VMoN2 (P-6m2), (11-20) surface, 5.6 Å film | DFT (r2SCAN) (remark: doubtful: it includes the strain energy of another functional's geometry) | surface energy σ: 2.55 J/m²
In2AlP2As (P3m1), Ge substituting for As, 1 in 4 | DFT (r2SCAN) | a-axis lattice constant: 4.097 Å | cell parameter along the c axis: 10.22 Å | average nearest-neighbor distance at the 4-coordinate dopant site: 2.588 Å | change in average atomic volume: -0.071 %
AgP₂SbSe₆ (C2) | DFT-PBE (remark: doubtful) | m_e*: 0.65 m₀
Ge₂SSe₃ (P3m1) | DFT (r2SCAN) | average DOS within approximately ±0.4 eV of the Fermi level: 0.170 states/eV per atom